First-principles data

| formula | space group | case | theory | remark | result |
|---|---|---|---|---|---|
| ordered CdSe0.5Te0.5 | P2 | - | Stillinger-Weber (force field) | - | bulk elastic modulus 55 GPa |
| NaYAsBr | P4/mmm | (001)-plane biaxial strain: -3%, cell clamped out of plane | PBEsol | without LO-TO splitting | ω_max(Γ) 226 1/cm |